Formula & Space group & System & Functional & Atomic volume [Å^3/atom] \\
\hline
TaCo2Al & Fm-3m & +0.5% biaxial strain in the (001) plane & GGA-PBEsol & 13 \\